Calculated properties

Cu(OH)F (P21/c) by r2SCAN+rVV10 => total magnetic moment per atom 0.00 Bohr magnetons per atom
LaRhC2 (P41) by PBE => density ρ 7.23 g/cm3, signed distance to the hull of all other phases (positive above) 18 meV/atom, cohesive energy 6.76 eV atom⁻¹, N(EF) 0.11 per eV per atom
Li2CoInO4 (P4122) by r2SCAN+U => density ρ 5.52 g/cm3, signed distance to the hull of all other phases (positive above) 58 meV/atom
BiAs2Te3I3 (P31m) by r²SCAN => density ρ 5.67 g/cm3, signed distance to the hull of all other phases (positive above) 15 meV/atom, cohesive energy 2.29 eV atom⁻¹
LaNbO4 (I41/amd) by a learned potential, quasi-harmonic to first order, on a structure that the potential relaxed and DFT didn't => αc (300 K, MLIP) 8.3 ×10⁻⁶ K⁻¹; vs lab value: LaNbO4 (fergusonite, C2/c): linear thermal expansion coefficient = 17.3 10⁻⁶/K (298 to 773 K, undoped, from unit cell expansion, HT-XRD)
Sc3MnCo4 (Im-3m) by r²SCAN => total magnetic moment per atom 0.65 Bohr magnetons per atom
MgZnSe2 (I-42d) by r²SCAN => mean atomic volume 24.5 Å3/atom
Ni3MnO5 (C2/m) by r2SCAN+U => mean atomic volume 9.8 Å3/atom